First-principles data

PET-MAD, in a cluster expansion on structures that the potential relaxed and DFT didn't gives AlMgY [P-62m] (pair: Al Mg) (remark: or higher) a temperature for complete loss of chemical long-range order from an MLIP cluster expansion (CE) of 4000 K.
PET-MAD, in a cluster expansion on structures that the potential relaxed and DFT didn't gives SrMg4Zn [Cmcm] (pair: Mg Zn) (remark: or higher, for two elements that lie mostly apart) a temperature for complete loss of chemical long-range order from an MLIP cluster expansion (CE) of 4000 K.
PET-OMATPES, in a cluster expansion on structures that the potential relaxed and DFT didn't predicts that BeNi₂Si₂ [P-3m1] (pair: Be Si) (remark: or higher) has a temperature for complete loss of chemical long-range order from an MLIP cluster expansion (CE) of 4000 K.
PET-OMATPES, in a cluster expansion on structures that the potential relaxed and DFT didn't predicts that Pd₃Ni₃Ge₂As [P-62m] (pair: Ni Pd) (remark: or higher) has a temperature for complete loss of chemical long-range order from an MLIP cluster expansion (CE) of 4000 K.